{"formula": "4H-carborundum", "case": "B substitutional on C, 4H polytype, charge +1, spin 1, on the quasi-cubic site of C, about Cs symmetry, nucleus: Si with 3 C at 1.86 to 1.89 Å and 1 B at 2.01 Å, 2.01 Å from the atom with the most spin, mean of 2 alike", "xc": "r2SCAN on HSE06 geometries", "remark": "the ground state is unsure", "Voronoi atomic spin population ρ [electrons]": 0.073}
{"formula": "otherwise H-covered Si(001)-2×1", "case": "reaction Ge2H6(g) → GeH3* + GeH3* (dissociative adsorption) at the two atoms of one dimer (bare Si and bare Si), 2.36 nm² cell", "xc": "HSE06-D3(BJ)//r2SCAN+rVV10", "remark": "not checked against measurements", "adsorption energy before reaction, E(adsorbed) − E(separated) [eV]": -0.72, "reaction energy from separated reactants to product [eV]": -2.89}